DFT results

| compound | space group | case | functional | remark | result |
|---|---|---|---|---|---|
| Sc₃In₅ | Cmmm | - | HSE | - | bulk modulus B 68 GPa |
| hafnium(IV) silicate | I4₁/amd | -1.5% uniaxial strain along [110] | GGA-PBEsol | doubtful | m_e* 1.46 m_e |
| Li2MoF6 | P312 | -1.5% biaxial strain in the (0001) plane | HSE | - | calculated band-gap energy 2.19 eV |
| Mn4Co8SnPb3 | Pm-3m | -1.6% uniaxial strain along [001] | r²SCAN | - | DOS near E_F (about ±0.4 eV) 0.587 states/eV per atom; near-E_F spin polarization -8.93 %; largest on-site spin moment 3.577 Bohr magnetons |
| Ba₂PtO₂F₂ | I4/mmm | -2.4% biaxial strain in the (110) plane | GGA-PBEsol | - | V/N 16.5 Å³/atom |
| lithium metatantalate | Cmmm | - | GGA-PBEsol | - | m_e* 0.50 m_e |
| Cu₃ZnAl₂ | Imma | - | MACE-MPA-0 (machine-learned potential) | without LO-TO splitting | ω_max(Γ) 310 cm⁻¹ |
| Hf3Ru2Ni | I4/mmm | I4/mmm order with 56% unlike pairs | r²SCAN | - | V/N 16.6 Å³/atom |
| CaS₂C₂O₆H₆ | R3̄ | - | HSE06+D3(BJ) | - | calculated band-gap energy 6.62 eV |
| HfSb | Fm3̄m | - | r²SCAN | - | ρ_calc 10.29 g/cm³; mean nearest-neighbour (NN) spacing 2.893 angstrom; a 5.787 angstrom; minimum nearest-neighbour distance for Hf 2.893 angstrom |
| K₂AlF₆ | P3̄m1 | at 15 GPa | DFT-LDA | - | DOS near E_F (about ±0.2 eV) 1.209 states/eV per atom |
| PbGeSi₄N₈ | Pm | - | GLLB-SC | - | m_e* 0.56 m_e |
| ScHI₂ | R3m | - | RPA@r²SCAN | doubtful: it includes the strain energy of another functional's geometry | heat of formation -1.22 eV atom⁻¹ |
| Fe₄C₂AsSe | P6̄m2 | - | MACE-MPA-0 (machine-learned potential) | - | heat of formation 0.14 eV atom⁻¹ |
| FeCoPt | Pnma | on the lattice of FeCoNi | r²SCAN | - | DOS near E_F (about ±0.4 eV) 0.745 states/eV per atom; near-E_F spin polarization -61.82 %; largest on-site spin moment 2.841 Bohr magnetons |
| Ca2MgAg4In3 | P-4m2 | - | DFT-LDA | - | lowest ω_opt(Γ) (< 0 if imaginary) 42.62 cm⁻¹ |
| Ni₄In₅ | I4/mmm | - | DFT-LDA | doubtful: it includes the strain energy of another functional's geometry | heat of formation 0.20 eV atom⁻¹ |
| KSrSb | P4/nmm | - | TASK | - | m_e* 0.83 m_e |
| NbZrSTe₃ | P3m1 | - | optPBE-vdW | - | V/N 27.7 Å³/atom |
| InAlSbAs | P3m1 | - | QSGW | - | calculated min. direct gap 0.937 eV |
| Cs₂Te₅ | C2/m | - | MS1 | - | V/N 44.6 Å³/atom |
| MgLuAg2 | P4/mmm | - | PET-OMat-S (machine-learned potential) | - | lowest ω_opt(Γ) (< 0 if imaginary) 83.74 cm⁻¹ |
| LaFe₄Al₈ | I4/mmm | -2.25% biaxial strain in the (001) plane, other dimensions held | GGA-PBEsol | - | net magnetic moment μ 0.40 Bohr magnetons per atom |
| NaCuZrTe3 | Cmcm | - | GGA-PBEsol | - | heat of formation -0.71 eV atom⁻¹ |